SnCd2Se3 (space group I4/mmm), -2.4% biaxial strain in the (100) plane; PBE; unit-cell parameter c: 17.02 Å; density ρ: 6.582 g/cc; average distance from each atom to its closest neighbor: 2.802 Å; shortest bond length from Se to its first coordination sphere: 2.766 Å; longest Se bond length in the first coordination shell: 2.935 Å; ε⊥ (normal to the (100) plane): 2.406 %
SnCdS2 (space group P4/mmm), on the lattice of SnGeS2; vdW-DF-C09; theoretical band gap: 0.00 eV
monoclinic Gd3CoAu (space group C2/m, no. 12); PBE+U; cell length a: 14.16 Å; b-axis lattice constant: 3.742 Å; unit-cell parameter c: 9.937 Å; angle β between the conventional lattice vectors a and c: 106.9 degrees
penroseite (NiSe2), on the lattice of CuSe2; LDA; average distance from each atom to its closest neighbor: 2.488 Å; average nearest-neighbor distance at the 6-coordinate Ni site: 2.488 Å